compound, case, functional, remark, ¹¹⁵In NMR quadrupolar coupling parameter C_Q [MHz], asymmetry parameter η of the electric field gradient tensor
amorphous InGaZnO4 with a low mass density of 5.24 g cm⁻³, "In atom (bonded to 5 O; to 6 O without the defect; 3.81 Å from the defect) at interstitial H (charge -1; as H on metal; nearest metals Ga at 1.6 Å, Zn at 2.4 Å, Zn at 2.4 Å, Zn at 2.8 Å and In at 3.0 Å)", DFT-r2SCAN, "such values missed their lab check, which had only other elements; a learned potential made the glass; usually not the lowest form at this charge", 156, 0.53